| compound | method | valence-band edge of GaAs0.9375Sb0.0625 above that of Cd0.3125Mg0.6875S [eV] | calculated Eg(GaAs0.9375Sb0.0625) [eV] | calculated Eg(Cd0.3125Mg0.6875S) [eV] |
|---|---|---|---|---|
| GaAs0.9375Sb0.0625/Cd0.3125Mg0.6875S heterostructure on Ge(110) | HSE06 with spin–orbit coupling | 2.233 | 1.147 | 3.523 |